Computed values

Crystal	Symmetry	Method	Result	observed
hexagonal Ti<sub>3</sub>Co<sub>2</sub>In<sub>3</sub>	#189	r²SCAN	maximum magnetic moment on an individual atom 1.27 Bohr magnetons; saturation magnetisation μ_0M_s 0.00 T; modulus of the electron spin polarization P(E<sub>F</sub>) 0.0 %	-
cubic Tl<sub>3</sub>VS<sub>4</sub> (thallium vanadium sulfide)	#217	r²SCAN+rVV10	volumetric mass density 6.23 g/cc; decomposition energy (negative if stable) -82 meV per atom; cohesive energy per atom 3.76 eV/atom	density 6.22 g/cm³ (cubic, single crystal, 298 K)
monoclinic CsScSnO<sub>4</sub>	#12	r²SCAN	net spin moment 0.0 μ_B/atom	-
YRu2	Fd-3m	r²SCAN	shear modulus μ 29 GPa; E-modulus 84 GPa	-
monoclinic Cs<sub>2</sub>FeGaS<sub>4</sub>	#12	r²SCAN	V/N 31 Å³ per atom	-
Bi2HgF8	R-3m	r²SCAN	enthalpy of formation -2.3 eV/atom	-
orthorhombic CsLuCdTe<sub>3</sub>	#63	GGA-PBE	net spin moment 0.0 μ_B/atom	-
BiCdS2Cl	Pnma	r²SCAN+D3	enthalpy of formation -0.8 eV/atom	-
tetragonal AgCuI<sub>2</sub>	#115	r²SCAN+rVV10	shear modulus μ 8 GPa; E-modulus 21 GPa	-
orthorhombic Li<sub>2</sub>NiF<sub>5</sub>	#71	r²SCAN+U	net spin moment 0.0 μ_B/atom	-
monoclinic (SBrF<sub>2</sub>)(BF<sub>4</sub>)	#8	r²SCAN+D4	calculated bandgap energy 4.6 eV	-
TlLaThS4	I212121	r²SCAN+rVV10	volumetric mass density 6.93 g/cc; cohesive energy per atom 5.55 eV/atom	-